Sr3Ca3CoCu2Al3 [Cm]; WC (remark: doubtful: it includes the strain energy of another functional's geometry); mixing enthalpy with respect to R3m SrCaCuAl and R3m SrCaCoAl 0.171 meV/atom